{"formula": "Cu3Ni2Co2", "sg": "Imm2", "case": "-1.5% uniaxial strain along [001]", "xc": "MACE-MPA-0 (machine-learned potential)", "strain energy [meV per atom]": 1.873, "uniaxial stress (tension positive) [GPa]": -3.619}
{"formula": "AgCo2Sb4", "sg": "R-3m", "xc": "DFT (PBEsol)", "calculated band-gap energy [eV]": 0.00}
{"formula": "VSc2AsO8", "sg": "Amm2", "case": "+2.25% biaxial strain in the (001) plane", "xc": "HSE06 hybrid DFT", "strong-absorption onset (α = 10 μm⁻¹) [eV]": 5.476, "R at 589 nm [%]": 9.533, "refractive index at a wavelength of 589 nm": 1.893, "imaginary refractive index (589 nm)": 0.000, "refractive index at a wavelength of 193 nm": 2.014, "imaginary refractive index (193 nm)": 0.580}
{"formula": "Ni10Au2In3Bi", "sg": "Pmmm", "xc": "MACE-MPA-0 (machine-learned potential)", "wavenumber of the lowest-lying optical phonon at the Brillouin zone centre (negative if imaginary) [cm⁻¹]": 32.23}
{"formula": "C9H8BrNS", "sg": "P-1", "xc": "rVV10", "volume per atom [Å³ per atom]": 11.3}
{"formula": "Ba4N2S", "sg": "Fd-3m", "xc": "PET-OMAD-S (machine-learned potential)", "remark": "doubtful: the cell is unstable against strain in DFT", "elastic stiffness c11 [GPa]": 35.78, "elastic stiffness c12 [GPa]": 41.04, "elastic stiffness c44 [GPa]": 24.03}
{"formula": "Al3Co2Ta", "sg": "P4/mmm", "xc": "MS0", "remark": "doubtful: it includes the strain energy of another functional's geometry", "heat of formation [eV/atom]": -0.53}
{"formula": "TaLaSn2O6", "sg": "R-3", "xc": "DD-r²SCANH", "strong-absorption onset (α = 10 μm⁻¹) [eV]": 4.484, "R at 589 nm [%]": 15.57, "refractive index at a wavelength of 589 nm": 2.304, "imaginary refractive index (589 nm)": 0.000, "refractive index at a wavelength of 193 nm": 2.637, "imaginary refractive index (193 nm)": 1.336}
{"formula": "NbW3Mo", "sg": "Fmm2", "xc": "DFT (PBEsol)", "density of states N(E) averaged over approximately EF ± 0.2 eV [states/eV per atom]": 0.447}
{"formula": "TaW3Se8", "sg": "P-6m2", "case": "-1% uniaxial strain along [11-20]", "xc": "r²SCAN+D3(BJ)", "lattice parameter c [Å]": 26.05, "ρ [g cm⁻³]": 9.081, "nearest-neighbor distance averaged over all atoms [Å]": 2.540, "shortest W–X distance (X in the first shell) [Å]": 2.532, "longest W–neighbour distance in the first coordination sphere [Å]": 2.541, "mean lateral strain ε_lat [%]": 0.195}
{"formula": "NiPtCo6", "sg": "C2/m", "case": "+2.4% uniaxial strain along [100]", "xc": "DFT (PBEsol)", "calculated band-gap energy [eV]": 0.00}
{"formula": "Pd3Ti", "sg": "Pmmn", "case": "+3% biaxial strain in the (001) plane", "xc": "MEAM (force field)", "strain energy [meV per atom]": 19.20, "mean in-plane stress (negative in compression) [GPa]": 6.567}
{"formula": "Fe3Au8", "sg": "C2/m", "case": "no spin", "xc": "r2SCAN meta-GGA", "remark": "doubtful: the average over energy may be far from the value at the Fermi level itself, and can even change the other way", "density of states N(E) averaged over approximately EF ± 0.4 eV [states/eV per atom]": 1.501}
{"formula": "Mo2Sr2CP2", "sg": "C2/m", "case": "+2% biaxial strain in the (100) plane", "xc": "MGGAC", "density of states N(E) averaged over approximately EF ± 0.2 eV [states/eV per atom]": 0.681}
{"formula": "PdNi5Si3", "sg": "Amm2", "xc": "HSE06 hybrid DFT", "density of states N(E) averaged over approximately EF ± 0.2 eV [states/eV per atom]": 0.222}
{"formula": "SnH3BCl5NSi", "sg": "P21/m", "xc": "B3LYP", "calculated lowest direct band-gap energy E_dir [eV]": 6.786}
{"formula": "Ni4Pd3Pt", "sg": "I4/mmm", "xc": "r2SCAN meta-GGA", "magnetic moment per atom [μ_B/atom]": 0.62}
{"formula": "MoGdO4", "sg": "I41/amd", "xc": "MACE-MPA-0 (machine-learned potential)", "G_VRH [GPa]": 28.95, "Young's modulus (Voigt–Reuss–Hill average) [GPa]": 79.91, "elastic stiffness c11 [GPa]": 130.7, "elastic stiffness c12 [GPa]": 89.86, "elastic stiffness c13 [GPa]": 86.31, "elastic stiffness c33 [GPa]": 251.2}
{"formula": "GaZnCu2Te4", "sg": "Aem2", "xc": "HSE06 hybrid DFT", "remark": "doubtful: it includes the strain energy of another functional's geometry", "total-energy difference E − E(ordered I-42m) [meV per atom]": 9.602}
{"formula": "NiV2TiSi2", "sg": "R-3m", "case": "-4.5% biaxial strain in the (0001) plane, other dimensions held", "xc": "DFT (PBEsol)", "remark": "doubtful: the average over energy may be far from the value at the Fermi level itself, and can even change the other way", "density of states N(E) averaged over approximately EF ± 0.2 eV [states/eV per atom]": 1.028}
{"formula": "SnSiO4", "sg": "R3m", "xc": "DFT (PBEsol)", "heat of formation [eV/atom]": -2.05}
{"formula": "Fe2AgSbTe4", "sg": "I-42m", "xc": "PBEsol+DMFT", "remark": "not the ground state", "largest paramagnetic-state d-shell local moment at long times [μ_B]": 3.803, "largest instantaneous d-shell magnetic moment [μ_B]": 3.843}
{"formula": "Sn3Ba8GeP8", "sg": "P1", "xc": "r²SCANh", "calculated band-gap energy [eV]": 0.95}
{"formula": "DyHO2", "sg": "P21/m", "xc": "HSEsol", "magnetic moment per atom [μ_B/atom]": 1.25}